ScNbO4 (space group P-4m2)
functional: r2SCAN meta-GGA
hole mass (harmonic mean over directions): 1.299 m_e

Ga4SeS3, sheet, -1.6% uniaxial strain in its plane, at right angles to a shortest lattice vector
functional: DFT-LDA
remark: doubtful
hole mass (harmonic mean over directions): 4.311 m_e

γ-copper(I) bromide (space group No. 216)
functional: DFT-LDA
remark: doubtful: the gap is so narrow that the bands may be inverted
hole mass (harmonic mean over directions): 0.275 m_e
expt.: hole mass = 1.4 m_e

GeSi2N4 (space group Cc), -0.75% biaxial strain in the (001) plane
functional: GFN1-xTB (tight binding)
remark: doubtful
hole mass (harmonic mean over directions): 2.759 m_e